DFT results

At the r²SCAN level, the neutral Ga vacancy in RuCoGa2 intermetallic (space group #225) (32 atoms per supercell) shows an average outward relaxation of the first-neighbor shell around the defect of 0.012 Å and a maximum displacement of a host atom from its unrelaxed position of 0.063 Å.
At the r²SCAN level, a neutral Ru-on-Al antisite in La6RuNi4Al3Sn (space group P-6m2) (30-atom cell) shows an average outward relaxation of the first-neighbor shell around the defect of 0.025 Å and a maximum displacement of a host atom from its unrelaxed position of 0.253 Å.
At the r²SCAN level, the neutral C vacancy (next to 6 V) in tantalum vanadium carbide Ta3V2C5 (space group #166) (40 atoms per supercell) shows an average outward relaxation of the first-neighbor shell around the defect of 0.143 Å and a maximum displacement of a host atom from its unrelaxed position of 0.143 Å.
According to r²SCAN, the neutral P vacancy in CrVO4-type AlPO4 (48 atoms per supercell) has an average outward relaxation of the first-neighbor shell around the defect of 0.050 Å and a maximum displacement of a host atom from its unrelaxed position of 0.239 Å.
According to r²SCAN, a neutral In-on-Ga antisite defect (site 2 of 3) in indium gallium antimonide InGa5Sb6 (space group #146) (24 atoms per supercell) has an average outward relaxation of the first-neighbor shell around the defect of 0.130 Å and a maximum displacement of a host atom from its unrelaxed position of 0.132 Å.
According to r2SCAN+D3(BJ), the neutral Sn vacancy (site 1 of 2) in zirconium tin sulfide Zr2Sn3S10 (space group #164) (45 atoms per supercell) has an average outward relaxation of the first-neighbor shell around the defect of -0.229 Å and a maximum displacement of a host atom from its unrelaxed position of 1.907 Å.
At the r²SCAN level, the neutral Rh vacancy (site 3 of 4) in Ru2Rh9Pt intermetallic (space group #123) (48 atoms per supercell) shows an average outward relaxation of the first-neighbor shell around the defect of -0.036 Å and a maximum displacement of a host atom from its unrelaxed position of 0.062 Å.
According to r²SCAN, a neutral Ge-on-Sn antisite (site 1 of 5) in Sn5Ge8C (space group Cm) (42-atom cell) has an average outward relaxation of the first-neighbor shell around the defect of -0.162 Å and a maximum displacement of a host atom from its unrelaxed position of 0.169 Å.
At the r²SCAN level, the neutral Na vacancy in sodium lithium niobium selenide NaLiNb2Se4 (space group #164) (32 atoms per supercell) shows an average outward relaxation of the first-neighbor shell around the defect of 0.008 Å and a maximum displacement of a host atom from its unrelaxed position of 0.029 Å.
According to r²SCAN, the neutral Sr vacancy in Sr2Au3AgGa4 intermetallic (space group #115) (30 atoms per supercell) has an average outward relaxation of the first-neighbor shell around the defect of -0.038 Å and a maximum displacement of a host atom from its unrelaxed position of 0.289 Å.
According to r²SCAN, a neutral Sc-on-In antisite defect (site 2 of 3) in scandium indium aluminum nitride Sc3In3AlN7 (space group #160) (42 atoms per supercell) has an average outward relaxation of the first-neighbor shell around the defect of -0.045 Å and a maximum displacement of a host atom from its unrelaxed position of 0.048 Å.
At the r²SCAN level, a neutral Ta vacancy (3-fold site) in Ta3GaC2 (space group P63/mmc) (48-atom cell) shows an average outward relaxation of the first-neighbor shell around the defect of -0.004 Å and a maximum displacement of a host atom from its unrelaxed position of 0.117 Å.
At the r²SCAN level, the neutral Pb vacancy in lead selenide PbSe3 (space group #62) (32 atoms per supercell) shows an average outward relaxation of the first-neighbor shell around the defect of -0.107 Å and a maximum displacement of a host atom from its unrelaxed position of 0.366 Å.
According to r²SCAN, a neutral La-on-In antisite defect in lanthanum indium fluoride LaInF6 (space group #225) (32 atoms per supercell) has an average outward relaxation of the first-neighbor shell around the defect of 0.139 Å and a maximum displacement of a host atom from its unrelaxed position of 0.139 Å.
At the r²SCAN level, a neutral Pt-on-Pd antisite defect in PtPdAl intermetallic (space group #62) (24 atoms per supercell) shows an average outward relaxation of the first-neighbor shell around the defect of 0.002 Å and a maximum displacement of a host atom from its unrelaxed position of 0.016 Å.
At the r²SCAN level, the neutral Pt vacancy (next to 4 Ir and 8 Pt) in Ir4Pt5 intermetallic (space group #139) (27 atoms per supercell) shows an average outward relaxation of the first-neighbor shell around the defect of -0.057 Å and a maximum displacement of a host atom from its unrelaxed position of 0.089 Å.
According to HSE, the neutral Se vacancy (site 1 of 2) in Ga2SSe2 (space group #9) (30 atoms per supercell) has an average outward relaxation of the first-neighbor shell around the defect of -0.042 Å and a maximum displacement of a host atom from its unrelaxed position of 0.700 Å.
According to HSE, a neutral As-on-Nb antisite in AsNbO4 (space group Pc) (24-atom cell) has an average outward relaxation of the first-neighbor shell around the defect of -0.122 Å and a maximum displacement of a host atom from its unrelaxed position of 0.270 Å.
According to r²SCAN, the neutral Hf vacancy (next to 2 Hf and 7 Ir) in Hf4Ir3Cu intermetallic (space group #25) (32 atoms per supercell) has an average outward relaxation of the first-neighbor shell around the defect of -0.025 Å and a maximum displacement of a host atom from its unrelaxed position of 0.112 Å.
According to r²SCAN, a neutral Al-on-Ga antisite (next to 4 N) in Ga5AlN4P2 (space group R3) (24-atom cell) has an average outward relaxation of the first-neighbor shell around the defect of -0.056 Å and a maximum displacement of a host atom from its unrelaxed position of 0.063 Å.
According to r²SCAN, the neutral Y vacancy in yttrium iridium copper phosphide Y2Ir4CuP3 (space group #115) (40 atoms per supercell) has an average outward relaxation of the first-neighbor shell around the defect of -0.009 Å and a maximum displacement of a host atom from its unrelaxed position of 0.050 Å.
According to HSE, the neutral Sn vacancy in Mg2SnSiN4 (space group #17) (32 atoms per supercell) has an average outward relaxation of the first-neighbor shell around the defect of 0.191 Å and a maximum displacement of a host atom from its unrelaxed position of 0.220 Å.
According to r²SCAN, a neutral B vacancy (site 5 of 6) in B3P2Sb (space group P3m1) (48-atom cell) has an average outward relaxation of the first-neighbor shell around the defect of 0.062 Å and a maximum displacement of a host atom from its unrelaxed position of 0.091 Å.
According to r²SCAN, a neutral Po-on-Sr antisite defect in Sr2MgPoO6 (space group #12) (30 atoms per supercell) has an average outward relaxation of the first-neighbor shell around the defect of -0.348 Å and a maximum displacement of a host atom from its unrelaxed position of 0.502 Å.